Computed values

adsorbate-free Ir(111) surface, ordered monolayer of the thiol C10H5F17S (R-SH → RS* + ½ H2, R = 1H,1H,2H,2H-perfluorodecyl), 3.14 molecules per nm², 2 per cell by r2SCAN+rVV10 on rev-vdW-DF2 geometries (remark: not checked against measurements) => bare-substrate work function 5.65 eV
unfunctionalized RuO2(110), ordered monolayer of the phosphonic acid C6H7O3P (R-PO(OH)2 → RPO3H* + H*, R = phenyl, H* on a surface anion), 2.55 molecules per nm², 1 per cell by BEEF-vdW on rev-vdW-DF2 geometries (remark: not checked against measurements; r2SCAN+rVV10's magnetism here may be an artefact) => bare-substrate work function 5.78 eV